Calculated properties

compound & case & theory & remark & highest filled level relative to the vacuum (on the atom's side) [eV] & lowest empty level relative to the vacuum (on the atom's side) [eV] \\
\hline
single Mo atom on suspended pristine single-layer 1H-MoS2, 6% biaxial tension applied & adatom at its adsorption site, supercell with 81 sheet atoms & r2SCAN+rVV10 & the spin state depends on the k-mesh & -5.03 & -4.85 \\
one Cd atom on free-standing pristine monolayer h-BN & where it lands, in a periodic sheet of 72 atoms & HSE06+rVV10 on r2SCAN+rVV10 geometries & - & -5.84 & -1.13 \\
one Rh atom on free-standing monolayer 1H-MoS2 with two S vacancies, one in each face and as close as they can be & where it lands, in a periodic sheet of 79 atoms & HSE06+rVV10 on r2SCAN+rVV10 geometries & - & -6.20 & -4.44 \\
single Fe atom on freestanding monolayer 1H-MoS2 with one Mo and its six coordinating S atoms removed & adatom at its adsorption site, supercell with 74 sheet atoms & HSE06+rVV10 on r2SCAN+rVV10 geometries & - & -6.11 & -5.58 \\
isolated Bi atom on defective free-standing ML 1T-ZrS2 (one V_S, upper S sublayer) & as adsorbed, incident from above, supercell with 47 atoms in the sheet & HSE06+rVV10 on r2SCAN+rVV10 geometries & - & -5.71 & -5.06 \\
one Pd atom on free-standing monolayer 1H-MoS2 with a 21.8° tilt boundary of pentagons and heptagons, with Mo-Mo bonds & where it lands, in a periodic sheet of 120 atoms & HSE06+rVV10 on r2SCAN+rVV10 geometries & the cell has a second, opposite boundary & -5.74 & -5.12 \\
one Ta atom on free-standing monolayer 1H-MoS2 with O in place of one S of the upper face & where it lands from above, in a periodic sheet of 81 atoms & HSE06+rVV10 on r2SCAN+rVV10 geometries & - & -4.91 & -4.16 \\
one Pb atom on free-standing monolayer 1T-PtS2 with two S vacancies, one in each face and as close as they can be & where it lands, in a periodic sheet of 46 atoms & HSE06+rVV10 on r2SCAN+rVV10 geometries & - & -5.83 & -4.96 \\
free-standing monolayer 1H-MoS2 with three empty S columns encircling one ring and one adsorbed Sb atom & adatom at its adsorption site, supercell with 75 sheet atoms & HSE06+rVV10 on r2SCAN+rVV10 geometries & - & -6.05 & -5.30 \\
one iridium atom on free-standing monolayer 1H-MoSe2 with oxygen in place of one selenium of the upper face & as adsorbed, incident from above, supercell with 81 atoms in the sheet & r2SCAN+rVV10 & - & -5.20 & -4.51 \\
one Ta adatom on free-standing monolayer h-BN with a Stone-Wales defect & as adsorbed, incident from above, supercell with 72 atoms in the sheet & HSE06+rVV10 on r2SCAN+rVV10 geometries & the atom heals the defect & -4.11 & -2.37 \\
isolated Al atom on defective free-standing ML 1T-HfS2 (one V_S, upper S sublayer) & as adsorbed, incident from above, supercell with 47 atoms in the sheet & HSE06+rVV10 on r2SCAN+rVV10 geometries & - & -5.05 & -4.76 \\